Computed values

Formula & Space group & System & measured & Functional & Remark & Result \\
\hline
barium magnesium fluoride & Cmcm, orthorhombic & +3% strain along [010], no Poisson relaxation & unstrained BaMgF4 (Cmc21): refractive index = 1.439 (at 1060 nm, least principal value) & HSE06+BSE & - & binding energy E$_{b}$ of the lowest-energy direct exciton 1.483 eV; lowest dipole-allowed exciton energy 7.688 eV; index of refraction at 589 nm (excitons included) 1.531 \\
Zr$_{3}$Pd$_{4}$In$_{2}$ & P$\bar{3}$m1, trigonal & at p = 3 GPa & - & r2SCAN+SOC & - & calculated E$_{gap}$ 0.00 eV \\
ZrNbC & P$\bar{3}$m1, trigonal & at p = 5 GPa & - & HSE & - & calculated E$_{gap}$ 0.00 eV \\
potassium niobium oxide & Amm2, orthorhombic & shear strain of +1.5% between the [001] and [100] directions & - & revPBE0 & doubtful: the cells may differ in a second way, such as a distortion that only some of them made, so their differences needn't come from the stated change & calculated minimum direct energy gap 5.381 eV \\
monoclinic cadmium metasilicate & - & ε_[010] = -1%, uniaxial & - & PBEsol+D3 & doubtful & direction-averaged hole mass m$_{h}$ (harmonic mean) 3.930 m0 \\
CdZnS$_{2}$ & P$\bar{4}$m2, tetragonal & -0.8% biaxial strain parallel to (110) & - & PET-OMat-S (machine-learned potential) & - & E$_{strain}$ 0.672 meV/atom; avg. in-plane stress (+ = tension) -0.572 GPa \\
RuRhCo6 & Pmm2 & +1% biaxial strain in the (001) plane & - & PET-OMat-S (machine-learned potential) & - & volume per atom 11.9 Å3/atom \\
GaSCl & Amm2 & - & - & HSE06+D3 & - & largest Cl–ligand distance in the first coordination shell 2.123 angstrom \\